monoanion [CrCl3(OH)(H2O)2]⁻ in water solution, quartet state, octahedral geometry by ωB97M-V/SMD//B3LYP-D4 with no outer waters => lowest Cr–Cl WBI 0.46, largest Cr–Cl Wiberg bond order 0.55, bond order between chromium and coordinated OH⁻ from Wiberg analysis 0.65, minimum Cr–water Wiberg bond order 0.22, maximum chromium–water bond order (Wiberg) 0.25